{"formula": "corundum (aluminum(III) oxide)", "case": "V_Al, charge 0, spin 3/2, about C3 symmetry, nucleus: Al with 6 O at 1.76 to 2.08 Å, 1.94 Å from the atom with the most spin, mean of 3 alike", "xc": "DD-PBE0 on HSE06 geometries", "remark": "the ground state is unsure; the isotropic part lacks core polarization", "isotropic ²⁷Al hyperfine coupling a [MHz]": -5.42, "axial ²⁷Al hyperfine coupling b (A∥ = a + 2b) [MHz]": 0.48}